crystal, system, method, mean BEC of In [e], mean BEC of Hf [e], mean BEC of O [e]
polar orthorhombic HfO₂ (space group 29) with cation-site In at 6.25% and compensating O vacancies on 1.56% of the O sublattice, "(111) film at -2% biaxial strain, one quasi-random Hf30In2O63 cell", r2SCAN+rVV10, 3.61, 5.17, -2.58